DFT results

Formula	Symmetry	Functional	Remark	Magnetic moment [Bohr magnetons per atom]
TmNiGe	Pnma	r²SCAN	4f moments left out	0.00
Fe₂₁O₂₃	P1, #1	r2SCAN+U	-	0.00